When ScGaCO (R-3m) is calculated with PBEsol, the lowest optical phonon at the zone centre (negative if imaginary) is 101.1 cm⁻¹. When HRhS2 (Pmn21) (biaxial ε∥ = +2%, (010) plane) is calculated with rVV10, the lowest optical phonon at the zone centre (negative if imaginary) is 94.03 cm⁻¹. When LiCa2NTe (P4/mmm) is calculated with r2SCAN, the mean lattice thermal conductivity at 300 K is 4.706 W/(m K), the lattice thermal conductivity across the c axis at 300 K is 5.013 W/(m K), the lattice thermal conductivity along the c axis at 300 K is 4.090 W/(m K) and the mean lattice thermal conductivity at 300 K with a single isotope of each element is 4.815 W/(m K). We ran PBEsol on TiNbSi2 (Pmn21) and found that its density of states within about 0.2 eV of the Fermi level is 0.514 states/eV per atom, its shear modulus (Hill average) is 106.8 GPa, its Young's modulus (Hill average) is 266.8 GPa, its Poisson's ratio (Hill average) is 0.248, its longitudinal speed of sound in a polycrystal is 7.600 km/s and its transverse speed of sound in a polycrystal is 4.397 km/s. When Zn2Hg2CdSe5 (I-4m2) is calculated with PBEsol, the bulk modulus is 56 GPa. When Sc6As2PSe3 (C2/m) (+2.4% uniaxial strain along [100], other dimensions held) is calculated with PET-OMat-S (machine-learned potential), the energy relative to the unstrained cell is 5.914 meV/atom and the uniaxial stress, positive in tension is 3.761 GPa. We ran N12 on CuNiRuNb (P-1) and found that its density of states within about 0.4 eV of the Fermi level is 0.424 states/eV per atom. When Pd3Ni3GeSi2 (P-6) is calculated with HSE06, the density of states within about 0.2 eV of the Fermi level is 0.190 states/eV per atom. When ZnZrSb2 (Amm2) (using the ZrAlSb2 cell parameters) is calculated with SCAN (remark: doubtful), the mean Fermi velocity is 5.310 10⁵ m/s. We ran r2SCAN on Al2CuPt3Y2 (P3m1) and found that its density is 9.913 g/cm³, its mean distance to the nearest neighbour is 2.664 Å, its lattice constant a is 4.316 Å, its lattice constant c is 9.144 Å and its mean distance from the Cu site to its 11 nearest neighbours is 2.837 Å. We ran MACE-MPA-0 (machine-learned potential) on Co4LuYb (I-4m2) and found that its energy of mixing from YbCo2 and LuCo2 in the Fd-3m structure is -27.69 meV/atom. When Ta3Sn (Pm-3n) (-2.4% biaxial strain in the (001) plane) is calculated with r²SCAN+SOC, the theoretical band gap is 0.00 eV. As measured, unstrained Ta3Sn (A15, Pm-3n) has a band gap of 0 eV (a metal, no gap).